Computed values

crystal  space group  functional  result
Li2IrSi3  P63/mmc  PBEsol + spin-orbit coupling  a-axis resistivity at room temperature 46 μΩ-cm; ρc(300 K) 24 μΩ-cm
CoGa4Al  I4/mcm  r2SCAN  a-axis resistivity at room temperature 100 μΩ-cm; ρc(300 K) 71 μΩ-cm
Ba2PtIrN2  Pmmm  r2SCAN  a-axis resistivity at room temperature 3.5 μΩ-cm; b-axis resistivity at room temperature 4.1 μΩ-cm; ρc(300 K) 40 μΩ-cm
Ni5Pt  Cmmm  PBEsol  a-axis resistivity at room temperature 2.7 μΩ-cm; b-axis resistivity at room temperature 3.6 μΩ-cm; ρc(300 K) 4.0 μΩ-cm
Nb2AuSn  I4/mmm  r2SCAN  a-axis resistivity at room temperature 10 μΩ-cm; ρc(300 K) 25 μΩ-cm
ErAu3  Pmmn  r2SCAN  a-axis resistivity at room temperature 16 μΩ-cm; b-axis resistivity at room temperature 12 μΩ-cm; ρc(300 K) 19 μΩ-cm
Pd5Al  Pnma  PBEsol  a-axis resistivity at room temperature 10 μΩ-cm; b-axis resistivity at room temperature 8.9 μΩ-cm; ρc(300 K) 8.8 μΩ-cm
Sc4Bi3Te  Cmmm  PBEsol + spin-orbit coupling  a-axis resistivity at room temperature 26 μΩ-cm; b-axis resistivity at room temperature 25 μΩ-cm; ρc(300 K) 26 μΩ-cm